Relaxed structures from a DFT study of these cases:
- C on Si's site with added H near the interface of SiO2 on the polar faces of 4H-SiC
- C on Si's site near the interface of SiO2 on the polar faces of 4H-SiC

They can include metastable forms and reference structures, such as a clean host or a free molecule. Learned potentials proposed many of the starting structures, and made any amorphous part.

A periodic cell (C92H9O63Si119, net moment 1 μB), relaxed in r2SCAN:
283
Lattice="11.0972 0 0 -0.4268 11.089 0 -0.8096 0.6209 25.9901" pbc="T T T"
C 4.054 4.653 0.513
C 4.927 1.671 0.646
C 3.183 7.649 0.638
C 7.958 1.093 0.73
C 6.15 6.891 0.718
C 8.275 9.053 0.701
C 5.314 9.888 0.723
C 10.845 0.132 0.766
C 1.874 2.401 0.763
C 10.006 3.088 0.796
C 0.995 5.33 0.784
C 9.192 6.095 0.83
C 0.189 8.307 0.805
C 2.317 10.582 0.76
C 6.997 3.95 0.853
Si 3.614 2.915 1.239
Si 2.807 5.878 1.234
Si 4.897 8.17 1.285
Si 1.902 8.835 1.344
Si 7.04 10.368 1.251
Si 1.454 0.677 1.381
Si 6.584 2.212 1.36
Si 0.602 3.601 1.398
Si 8.723 4.354 1.411
Si 5.677 5.184 1.367
Si 7.853 7.343 1.354
Si 9.984 9.516 1.375
Si 4.034 11.081 1.351
Si 9.631 1.395 1.495
Si -0.212 6.608 1.455
C 4.943 8.308 3.128
C 6.587 2.171 3.242
C 3.598 2.89 3.167
C 7.877 7.332 3.234
C 1.921 8.81 3.232
C 7.061 10.366 3.173
C 4.031 11.086 3.229
C 1.459 0.67 3.261
C 9.602 1.414 3.33
C 0.607 3.62 3.273
C 8.695 4.39 3.281
C 5.551 5.163 3.304
C 2.916 5.815 3.258
C -0.169 6.574 3.304
C 10.003 9.527 3.257
H 4.703 7.296 3.477
Si 6.631 8.636 3.808
Si 3.61 9.37 3.84
Si 6.172 0.448 3.854
Si 3.171 1.187 3.854
Si 0.206 1.902 3.924
Si 8.287 2.651 3.895
Si 5.275 3.368 3.865
Si 2.337 4.103 3.852
Si 10.433 4.857 3.902
Si 7.367 5.629 3.883
Si 1.571 7.07 3.885
Si 9.6 7.804 3.89
Si 0.621 10.023 3.879
Si 8.738 10.775 3.891
C 4.314 5.809 4.019
C 4.416 6.208 5.548
C 6.166 0.4 5.748
C 6.59 8.553 5.706
C 3.601 9.291 5.732
C 3.175 1.153 5.759
C 0.188 1.881 5.798
C 8.288 2.624 5.775
C 5.302 3.338 5.755
C 2.317 4.084 5.751
C 10.434 4.842 5.778
C 7.426 5.588 5.761
C 1.495 7.062 5.766
C 9.582 7.797 5.77
C 0.617 10.016 5.773
C 8.718 10.746 5.773
Si 5.716 5.068 6.346
Si 4.871 8.014 6.263
Si 1.473 0.654 6.404
Si 9.568 1.383 6.389
Si 6.58 2.113 6.382
Si 3.6 2.865 6.4
Si 0.621 3.607 6.392
Si 8.718 4.353 6.377
Si 2.745 5.801 6.369
Si -0.221 6.57 6.376
Si 7.858 7.32 6.359
Si 1.907 8.788 6.388
Si 10.005 9.522 6.397
Si 7.007 10.261 6.386
Si 4.033 11.007 6.382
C 5.71 5.094 8.231
C 7.855 7.321 8.234
C 4.872 8.019 8.199
C 1.47 0.655 8.294
C 9.566 1.377 8.261
C 6.574 2.108 8.263
C 3.603 2.864 8.294
C 0.631 3.612 8.267
C 8.721 4.345 8.252
C 2.756 5.82 8.268
C -0.22 6.57 8.25
C 1.902 8.785 8.277
C 10.004 9.523 8.281
C 7.006 10.261 8.278
C 4.027 11.001 8.279
Si 6.982 3.842 8.835
Si 9.153 6.102 8.829
Si 7.864 0.899 8.917
Si 4.876 1.631 8.941
Si 1.898 2.385 8.931
Si 10.027 3.092 8.858
Si 4.024 4.588 8.918
Si 1.044 5.331 8.91
Si 6.153 6.812 8.87
Si 3.183 7.546 8.898
Si 0.192 8.289 8.902
Si 8.289 9.031 8.902
Si 5.297 9.751 8.891
Si 2.324 10.508 8.916
Si -0.673 11.253 8.912
C 10.04 3.082 10.718
C 6.974 3.836 10.687
C 9.153 6.107 10.678
C 7.869 0.907 10.827
C 1.898 2.395 10.836
C 4.029 4.594 10.825
C 1.044 5.33 10.821
C 6.156 6.816 10.774
C 3.186 7.552 10.811
C 0.186 8.283 10.793
C 8.288 9.032 10.797
C 5.3 9.76 10.807
C 2.319 10.511 10.804
C -0.677 11.261 10.803
C 4.872 1.633 10.869
Si 8.721 4.342 11.109
Si 1.464 0.661 11.415
Si 5.761 5.08 11.391
Si -0.266 6.549 11.402
Si 7.871 7.286 11.39
Si 1.89 8.785 11.42
Si 10.005 9.529 11.402
Si 7.009 10.262 11.438
Si 9.577 1.412 11.459
Si 6.597 2.15 11.454
Si 3.593 2.886 11.504
Si 0.594 3.609 11.463
Si 2.756 5.83 11.456
Si 4.892 8.043 11.459
Si 4.015 10.979 11.476
C 8.728 4.327 12.833
C 1.469 0.663 13.272
C 5.806 5.069 13.273
C -0.294 6.522 13.306
C 7.89 7.259 13.289
C 1.871 8.783 13.297
C 10.008 9.545 13.273
C 7.01 10.266 13.329
C 9.575 1.44 13.438
C 6.611 2.164 13.387
C 0.556 3.614 13.418
C 2.774 5.847 13.364
C 4.91 8.041 13.405
C 4.014 10.965 13.401
C 3.575 2.907 13.467
Si 7.626 5.427 13.806
Si 8.346 2.867 13.891
Si 10.185 4.781 13.861
Si 4.545 6.287 13.927
Si 1.412 7.061 13.904
Si 9.585 7.803 13.857
Si 0.61 10.031 13.894
Si 8.719 10.765 13.935
Si 6.161 0.415 13.969
Si 3.157 1.132 13.965
Si 0.218 1.861 14
Si 5.34 3.401 13.968
Si 6.652 8.514 13.969
Si 3.549 9.203 14.036
Si 2.239 4.183 14.051
C 8.708 4.397 15.159
H 1.252 7.136 15.351
O 9.525 7.937 15.489
O 0.665 10.201 15.542
O 6.054 0.426 15.586
O 2.956 1.012 15.598
O 5.505 3.615 15.6
O 4.784 6.154 15.558
O 6.976 8.556 15.604
O 8.722 10.512 15.568
O 0.427 1.65 15.661
O 1.989 4.471 15.669
O 3.323 8.933 15.656
Si 8.475 9.001 16.139
Si 1.529 0.535 16.228
H 8.689 4.438 16.244
Si 5.182 4.906 16.526
Si 6.216 0.746 17.148
H 10.398 1.749 17.094
Si 2.396 5.125 17.106
O 2.441 6.742 17.103
Si 3.077 8.239 17.119
O 7.442 1.784 17.317
O 3.877 4.56 17.417
O 4.878 1.456 17.743
O 6.274 5.278 17.653
O 8.748 8.962 17.707
O 4.54 8.174 17.791
O 1.226 11.502 17.829
O 6.073 10.405 17.874
O 10.01 1.53 17.954
O 2.089 9.101 18.072
O 1.498 4.577 18.336
Si 8.602 2.159 18.382
O 8.725 3.781 18.51
Si 5.574 9.064 18.643
O 8.953 6.487 18.701
Si 8.389 7.991 18.945
Si 1.478 10.324 18.944
Si 4.556 2.214 19.144
O 6.777 8.064 19.053
O 2.994 2.601 19.29
Si 5.885 5.037 19.251
O 5.493 3.481 19.411
Si 8.705 5.08 19.482
O 0.059 10.023 19.646
Si 1.885 3.704 19.663
H 4.833 5.932 19.724
O 8.158 1.469 19.778
O 4.846 9.547 19.989
O 7.23 5.231 20.133
O 0.531 3 20.209
O 2.504 10.669 20.172
O 4.974 1.158 20.286
O 9.046 8.595 20.279
O 9.803 4.874 20.642
Si 4.057 10.764 20.674
Si 10.088 9.704 20.817
O 2.439 4.659 20.882
Si 8.667 1.182 21.279
Si -0.513 3.613 21.302
O 9.247 10.996 21.309
O 9.526 2.485 21.738
O 1.066 6.718 21.748
O -0.225 9.044 22.074
O 7.344 0.955 22.206
Si 1.659 5.265 22.176
O 4.518 10.679 22.226
O 0.414 4.239 22.5
Si 0.215 7.66 22.756
Si 5.622 11.539 23.064
O 9.999 6.815 23.223
O 2.537 5.532 23.511
O 5.217 1.578 23.84
O 1.164 7.94 24.041
O 8.879 4.498 24.113
O 4.113 3.724 24.225
O 9.754 2.055 24.332
O 5.085 6.006 24.325
O 3.948 8.205 24.28
O 6.688 8.252 24.3
O 2.39 10.137 24.344
O 8.719 10.391 24.337
O 6.178 10.665 24.29
O 0.001 11.268 24.334
O 2.622 1.606 24.372
Si 9.641 5.908 24.503
Si 3.68 5.198 24.616
Si 4.076 2.229 24.754
Si 5.326 7.526 24.839
Si 2.451 8.58 24.775
Si 7.325 9.685 24.838
Si 1.5 11.341 24.907
Si 9.633 11.648 24.892
Si 8.8 3.162 25.055
O 7.424 2.215 25.325
O -0.038 5.712 25.326
O 8.588 6.792 25.375
H 4.481 10.572 25.624
H 0.98 3.035 25.658
H 6.18 4.605 25.747
H -0.643 8.871 25.701

A periodic cell (C92H9O63Si119, charge -2, net moment 1 μB), relaxed in r2SCAN:
283
Lattice="11.0972 0 0 -0.4268 11.089 0 -0.8096 0.6209 25.9901" pbc="T T T"
C 4.057 4.619 0.445
C 4.932 1.63 0.635
C 6.192 6.868 0.631
C 3.161 7.635 0.569
C 7.952 1.042 0.739
C 0.991 5.306 0.696
C 8.28 9.029 0.687
C 2.318 10.561 0.741
C 10.849 0.116 0.756
C 1.884 2.383 0.751
C 10.01 3.06 0.782
C 7.015 3.908 0.754
C 9.193 6.07 0.809
C 0.185 8.292 0.79
C 5.295 9.789 0.76
Si 2.801 5.865 1.142
Si 3.629 2.904 1.214
Si 6.589 2.198 1.338
Si 5.689 5.18 1.277
Si 7.855 7.319 1.332
Si 4.866 8.01 1.313
Si 1.904 8.812 1.319
Si 7.013 10.309 1.259
Si 4.043 11.023 1.346
Si 1.462 0.663 1.371
Si 0.613 3.595 1.37
Si 8.714 4.327 1.379
Si -0.205 6.58 1.419
Si 9.984 9.499 1.368
Si 9.627 1.371 1.49
C 4.448 6.337 2.962
C 5.61 5.22 3.145
C 2.903 5.883 3.065
C 6.574 2.187 3.228
C 3.62 2.892 3.152
C 7.881 7.318 3.222
C 4.841 7.909 3.169
C 1.912 8.798 3.216
C 10.001 9.519 3.25
C 7.006 10.29 3.183
C 4.042 10.996 3.23
C 1.471 0.666 3.251
C 9.596 1.393 3.324
C 0.637 3.637 3.25
C 8.699 4.374 3.254
C -0.179 6.566 3.275
Si 6.161 0.436 3.849
Si 3.194 1.164 3.846
Si 5.283 3.457 3.833
Si 2.39 4.171 3.809
Si 7.364 5.619 3.844
Si 1.572 7.053 3.838
Si 6.545 8.512 3.826
Si 0.22 1.908 3.908
Si 8.284 2.646 3.881
Si 10.438 4.854 3.879
Si 9.597 7.795 3.877
Si 3.628 9.228 3.852
Si 0.627 10.019 3.871
Si 8.714 10.741 3.888
H 4.441 6.351 4.839
C 6.17 0.42 5.746
C 5.311 3.392 5.748
C 2.352 4.132 5.736
C 7.434 5.6 5.748
C 1.506 7.069 5.748
C 6.587 8.558 5.739
C 3.189 1.171 5.753
C 0.204 1.9 5.786
C 8.296 2.634 5.764
C 10.442 4.85 5.761
C 9.588 7.803 5.764
C 3.614 9.292 5.76
C 0.626 10.026 5.769
C 8.724 10.754 5.772
C 4.461 6.346 5.928
Si 1.485 0.668 6.397
Si 9.579 1.398 6.381
Si 6.583 2.143 6.375
Si 3.616 2.896 6.386
Si 0.645 3.633 6.376
Si 8.725 4.366 6.365
Si 5.741 5.105 6.412
Si 2.755 5.841 6.43
Si -0.209 6.577 6.368
Si 7.864 7.325 6.367
Si 4.892 8.077 6.422
Si 1.915 8.792 6.389
Si 10.012 9.529 6.392
Si 7.013 10.276 6.388
Si 4.04 11.02 6.382
C 8.732 4.359 8.248
C 7.865 7.333 8.248
C 1.483 0.671 8.289
C 9.579 1.395 8.259
C 6.584 2.13 8.265
C 3.615 2.889 8.29
C 0.644 3.63 8.262
C 5.741 5.104 8.29
C 2.748 5.84 8.32
C -0.212 6.582 8.252
C 4.893 8.079 8.31
C 1.91 8.797 8.284
C 10.012 9.536 8.279
C 7.015 10.283 8.287
C 4.038 11.022 8.286
Si 9.163 6.111 8.842
Si 7.877 0.92 8.921
Si 4.884 1.653 8.944
Si 1.912 2.403 8.928
Si 10.037 3.113 8.862
Si 7.004 3.855 8.869
Si 4.035 4.609 8.939
Si 1.047 5.346 8.934
Si 6.17 6.833 8.916
Si 3.189 7.569 8.937
Si 0.2 8.303 8.906
Si 8.298 9.049 8.908
Si 5.313 9.793 8.941
Si 2.334 10.525 8.919
Si -0.661 11.267 8.908
C 10.047 3.103 10.728
C 6.996 3.848 10.72
C 9.161 6.114 10.695
C 7.882 0.926 10.837
C 1.911 2.411 10.833
C 4.037 4.612 10.841
C 1.046 5.343 10.842
C 6.171 6.831 10.812
C 3.193 7.571 10.843
C 0.197 8.298 10.796
C 8.296 9.051 10.802
C 5.313 9.791 10.846
C 2.33 10.526 10.812
C -0.664 11.273 10.798
C 4.883 1.649 10.871
Si 8.735 4.357 11.159
Si 1.473 0.678 11.416
Si 5.776 5.085 11.419
Si -0.266 6.566 11.421
Si 7.893 7.301 11.414
Si 1.895 8.802 11.43
Si 10.015 9.543 11.404
Si 9.596 1.432 11.467
Si 6.606 2.171 11.475
Si 3.607 2.9 11.508
Si 0.599 3.618 11.477
Si 2.761 5.843 11.469
Si 4.905 8.062 11.48
Si 7.026 10.285 11.453
Si 4.022 11.003 11.488
C 8.738 4.343 12.89
C 1.482 0.673 13.278
C 5.812 5.077 13.295
C -0.286 6.54 13.317
C 7.906 7.279 13.304
C 1.878 8.795 13.31
C 10.018 9.566 13.279
C 7.024 10.282 13.347
C 9.591 1.453 13.435
C 6.617 2.175 13.405
C 0.568 3.623 13.424
C 2.78 5.857 13.378
C 4.92 8.054 13.429
C 4.021 10.979 13.415
C 3.581 2.917 13.472
Si 8.359 2.868 13.95
Si 10.207 4.799 13.916
Si 7.629 5.451 13.872
Si 4.552 6.294 13.94
Si 1.415 7.07 13.913
Si 9.598 7.82 13.852
Si 0.618 10.045 13.896
Si 8.735 10.787 13.942
Si 6.171 0.43 13.976
Si 3.164 1.147 13.969
Si 0.226 1.874 13.991
Si 5.345 3.409 13.965
Si 2.248 4.188 14.049
Si 6.667 8.525 13.98
Si 3.557 9.215 14.04
C 8.732 4.408 15.214
H 1.26 7.145 15.361
O 9.546 7.96 15.493
O 0.674 10.209 15.549
O 6.042 0.416 15.598
O 2.96 1.027 15.608
O 5.483 3.611 15.614
O 4.755 6.158 15.581
O 6.988 8.576 15.622
O 8.739 10.53 15.582
O 0.427 1.657 15.666
O 2.025 4.458 15.678
O 3.324 8.943 15.667
Si 8.491 9.015 16.137
Si 1.531 0.547 16.225
H 8.717 4.452 16.3
Si 5.179 4.907 16.53
H 10.373 1.731 17.059
Si 2.403 5.123 17.107
O 2.43 6.741 17.124
Si 3.073 8.235 17.115
Si 6.203 0.742 17.151
O 7.418 1.787 17.333
O 3.884 4.574 17.452
O 6.273 5.27 17.666
O 8.751 8.961 17.712
O 4.864 1.446 17.754
O 4.537 8.165 17.793
O 1.226 11.503 17.831
O 9.999 1.528 17.93
O 6.066 10.406 17.887
O 2.092 9.098 18.079
O 1.489 4.565 18.325
Si 8.595 2.146 18.378
O 8.714 3.765 18.535
Si 5.567 9.059 18.64
O 8.938 6.477 18.707
Si 8.383 7.986 18.939
Si 1.474 10.323 18.939
O 6.771 8.063 19.054
Si 4.543 2.205 19.152
O 2.978 2.584 19.288
Si 5.87 5.029 19.256
O 5.476 3.473 19.43
Si 8.689 5.072 19.491
Si 1.867 3.69 19.648
O 0.053 10.015 19.638
H 4.825 5.927 19.735
O 8.16 1.435 19.769
O 4.83 9.536 19.984
O 7.214 5.224 20.143
O 0.508 2.988 20.188
O 2.492 10.663 20.178
O 4.959 1.15 20.296
O 9.039 8.585 20.276
O 9.79 4.867 20.649
Si 4.048 10.752 20.679
Si 10.087 9.689 20.811
O 2.423 4.64 20.866
Si 8.66 1.158 21.275
Si -0.528 3.597 21.294
O 9.252 10.983 21.306
O 9.508 2.471 21.721
O 1.033 6.682 21.727
O -0.226 9.021 22.057
O 7.338 0.923 22.195
Si 1.646 5.241 22.166
O 4.521 10.652 22.223
O 0.407 4.206 22.488
Si 0.192 7.628 22.743
Si 5.618 11.516 23.07
O 9.955 6.799 23.184
O 2.539 5.502 23.48
O 5.21 1.564 23.814
O 1.161 7.912 24.005
O 8.82 4.465 24.087
O 4.13 3.697 24.183
O 5.075 6.005 24.249
O 3.947 8.207 24.224
O 6.69 8.263 24.217
O 9.755 2.045 24.312
O 2.368 10.128 24.286
O 8.712 10.389 24.318
O 6.17 10.661 24.304
O -0.004 11.263 24.318
O 2.621 1.594 24.353
Si 9.582 5.881 24.462
Si 3.692 5.171 24.584
Si 4.076 2.212 24.746
Si 2.451 8.575 24.736
Si 5.334 7.524 24.777
Si 7.324 9.67 24.827
Si 1.498 11.328 24.893
Si 9.63 11.64 24.887
Si 8.787 3.133 25.051
O 7.44 2.143 25.321
O -0.097 5.661 25.25
O 8.548 6.773 25.343
H 0.99 3.015 25.646
H 6.25 4.507 25.65
H -0.647 8.867 25.684
H 4.454 10.435 25.658

A periodic cell (C92H9O63Si119, charge -1), relaxed in r2SCAN:
283
Lattice="11.0972 0 0 -0.4268 11.089 0 -0.8096 0.6209 25.9901" pbc="T T T"
C 4.058 4.661 0.517
C 4.933 1.671 0.645
C 3.186 7.658 0.63
C 7.957 1.095 0.741
C 6.153 6.899 0.708
C 8.277 9.057 0.704
C 5.314 9.884 0.736
C 10.847 0.137 0.769
C 1.875 2.407 0.759
C 10.013 3.091 0.801
C 7.004 3.948 0.846
C 0.996 5.332 0.781
C 9.192 6.098 0.833
C 0.19 8.31 0.807
C 2.318 10.587 0.76
Si 3.615 2.916 1.242
Si 2.801 5.887 1.242
Si 4.895 8.162 1.298
Si 1.905 8.839 1.347
Si 7.039 10.37 1.263
Si 1.457 0.686 1.385
Si 6.584 2.217 1.38
Si 0.612 3.606 1.421
Si 8.725 4.354 1.417
Si 5.692 5.188 1.374
Si 7.852 7.345 1.358
Si 9.986 9.519 1.38
Si 4.037 11.084 1.358
Si 9.631 1.4 1.504
Si -0.21 6.608 1.458
C 3.601 2.872 3.144
C 4.933 8.265 3.144
C 2.884 5.835 3.213
C 7.882 7.337 3.237
C 1.918 8.819 3.233
C 7.057 10.358 3.181
C 4.032 11.076 3.234
C 1.46 0.674 3.264
C 9.603 1.414 3.337
C 6.575 2.176 3.256
C 0.631 3.624 3.288
C 8.702 4.39 3.284
C 5.587 5.162 3.276
C -0.174 6.578 3.305
C 10.004 9.53 3.26
H 4.692 7.258 3.49
Si 3.176 1.191 3.846
Si 6.623 8.624 3.809
Si 3.612 9.358 3.839
Si 6.172 0.456 3.853
Si 0.213 1.917 3.922
Si 8.277 2.651 3.892
Si 5.235 3.433 3.872
Si 2.427 4.149 3.865
Si 10.447 4.849 3.898
Si 7.361 5.627 3.867
Si 1.577 7.067 3.866
Si 9.6 7.804 3.887
Si 0.623 10.029 3.876
Si 8.736 10.775 3.891
C 4.258 5.585 4.075
C 4.411 6.189 5.558
C 6.591 8.551 5.709
C 3.601 9.29 5.733
C 6.166 0.398 5.751
C 3.176 1.154 5.759
C 0.188 1.88 5.801
C 8.289 2.623 5.777
C 5.305 3.335 5.764
C 2.313 4.083 5.764
C 10.433 4.841 5.781
C 7.422 5.587 5.757
C 1.5 7.058 5.76
C 9.582 7.796 5.771
C 0.617 10.016 5.774
C 8.717 10.745 5.776
Si 4.867 7.996 6.249
Si 5.706 5.066 6.348
Si 1.475 0.655 6.398
Si 9.569 1.384 6.383
Si 6.578 2.114 6.377
Si 3.602 2.871 6.394
Si 0.623 3.608 6.387
Si 8.715 4.355 6.368
Si 2.754 5.795 6.373
Si -0.216 6.568 6.367
Si 7.856 7.315 6.351
Si 1.908 8.783 6.379
Si 10.005 9.521 6.392
Si 7.005 10.257 6.381
Si 4.032 11.005 6.376
C 5.713 5.091 8.24
C 7.855 7.318 8.234
C 4.872 8.018 8.204
C 1.471 0.654 8.295
C 9.566 1.375 8.263
C 6.575 2.106 8.267
C 3.604 2.862 8.298
C 0.629 3.61 8.271
C 8.72 4.344 8.254
C 2.753 5.82 8.28
C -0.219 6.568 8.25
C 1.902 8.783 8.276
C 10.004 9.521 8.283
C 7.006 10.258 8.28
C 4.027 10.999 8.28
Si 6.982 3.841 8.834
Si 9.154 6.1 8.824
Si 7.864 0.897 8.913
Si 4.876 1.629 8.937
Si 1.899 2.384 8.927
Si 10.026 3.091 8.854
Si 4.024 4.588 8.916
Si 1.044 5.329 8.908
Si 6.152 6.811 8.867
Si 3.184 7.544 8.895
Si 0.193 8.287 8.897
Si 8.289 9.029 8.897
Si 5.297 9.747 8.886
Si 2.325 10.506 8.91
Si -0.672 11.251 8.906
C 10.039 3.079 10.72
C 6.975 3.833 10.691
C 9.153 6.105 10.679
C 7.869 0.904 10.829
C 1.897 2.393 10.838
C 4.029 4.592 10.829
C 1.043 5.328 10.825
C 6.156 6.814 10.777
C 3.186 7.551 10.815
C 0.186 8.281 10.794
C 8.289 9.03 10.798
C 5.3 9.76 10.809
C 2.319 10.509 10.805
C -0.676 11.259 10.804
C 4.872 1.631 10.871
Si 8.722 4.34 11.106
Si 1.464 0.659 11.412
Si 5.762 5.078 11.388
Si -0.266 6.548 11.399
Si 7.871 7.284 11.386
Si 1.891 8.783 11.417
Si 10.006 9.528 11.398
Si 7.009 10.26 11.434
Si 9.577 1.409 11.454
Si 6.597 2.147 11.45
Si 3.593 2.884 11.5
Si 0.594 3.607 11.459
Si 2.756 5.829 11.453
Si 4.893 8.042 11.455
Si 4.016 10.978 11.472
C 8.729 4.326 12.833
C 1.469 0.661 13.274
C 5.806 5.067 13.274
C -0.294 6.52 13.307
C 7.89 7.257 13.29
C 1.871 8.781 13.298
C 10.008 9.544 13.273
C 7.01 10.264 13.33
C 9.576 1.438 13.439
C 6.611 2.162 13.389
C 0.556 3.612 13.42
C 2.774 5.845 13.366
C 4.91 8.04 13.407
C 4.014 10.964 13.402
C 3.575 2.906 13.47
Si 7.626 5.425 13.805
Si 8.347 2.865 13.889
Si 10.186 4.78 13.86
Si 4.545 6.285 13.925
Si 1.412 7.059 13.902
Si 9.586 7.801 13.855
Si 0.61 10.03 13.893
Si 8.719 10.764 13.933
Si 6.162 0.414 13.966
Si 3.157 1.131 13.964
Si 0.218 1.859 13.998
Si 5.34 3.399 13.966
Si 2.24 4.181 14.049
Si 6.652 8.513 13.967
Si 3.55 9.202 14.033
C 8.709 4.395 15.158
H 1.254 7.134 15.35
O 9.525 7.935 15.489
O 0.664 10.198 15.543
O 6.055 0.423 15.587
O 2.956 1.01 15.599
O 5.504 3.613 15.602
O 4.783 6.154 15.559
O 6.976 8.554 15.605
O 8.722 10.511 15.569
O 0.426 1.647 15.663
O 1.991 4.469 15.671
O 3.323 8.933 15.657
Si 8.475 9 16.136
Si 1.529 0.532 16.226
H 8.688 4.437 16.244
Si 5.182 4.904 16.524
Si 6.215 0.747 17.146
H 10.395 1.745 17.084
Si 2.397 5.124 17.105
O 2.442 6.741 17.106
Si 3.077 8.239 17.116
O 7.442 1.783 17.319
O 3.879 4.561 17.419
O 4.877 1.46 17.74
O 6.274 5.277 17.653
O 8.746 8.96 17.705
O 4.54 8.174 17.79
O 1.227 11.499 17.829
O 10.011 1.533 17.948
O 6.069 10.408 17.877
O 2.091 9.099 18.073
O 1.499 4.578 18.337
Si 8.604 2.157 18.382
O 8.724 3.78 18.512
Si 5.572 9.065 18.644
O 8.95 6.486 18.702
Si 8.388 7.991 18.945
Si 1.478 10.323 18.945
Si 4.554 2.214 19.143
O 6.775 8.066 19.052
Si 5.884 5.036 19.25
O 2.993 2.603 19.289
O 5.491 3.48 19.412
Si 8.705 5.079 19.484
O 0.06 10.019 19.645
Si 1.884 3.708 19.666
H 4.833 5.931 19.722
O 8.162 1.464 19.777
O 4.842 9.545 19.989
O 7.228 5.231 20.133
O 0.529 3.002 20.206
O 2.504 10.67 20.173
O 4.973 1.156 20.28
O 9.045 8.596 20.277
O 9.804 4.873 20.642
Si 4.058 10.764 20.679
Si 10.091 9.7 20.82
O 2.439 4.661 20.883
Si 8.667 1.179 21.282
Si -0.512 3.613 21.307
O 9.25 10.996 21.304
O 9.526 2.484 21.732
O 1.061 6.713 21.749
O -0.224 9.038 22.071
O 7.343 0.952 22.2
Si 1.663 5.266 22.186
O 4.523 10.681 22.226
O 0.418 4.234 22.499
Si 0.215 7.655 22.765
Si 5.622 11.545 23.073
O 9.995 6.814 23.224
O 2.542 5.531 23.512
O 5.215 1.593 23.824
O 1.171 7.942 24.037
O 8.878 4.496 24.111
O 4.115 3.731 24.227
O 9.754 2.06 24.331
O 5.082 6.018 24.316
O 3.95 8.216 24.267
O 6.687 8.266 24.29
O 2.384 10.144 24.333
O 8.717 10.401 24.335
O 6.179 10.676 24.296
O 0.001 11.278 24.334
O 2.629 1.611 24.368
Si 9.634 5.907 24.51
Si 3.684 5.205 24.632
Si 4.081 2.236 24.761
Si 5.326 7.537 24.838
Si 2.457 8.59 24.778
Si 7.326 9.692 24.846
Si 1.502 11.349 24.912
Si 9.634 11.656 24.9
Si 8.803 3.164 25.066
O 7.43 2.212 25.33
O -0.045 5.718 25.322
O 8.577 6.79 25.373
H 4.48 10.561 25.638
H 0.966 3.044 25.656
H 6.194 4.589 25.741
H -0.643 8.874 25.703
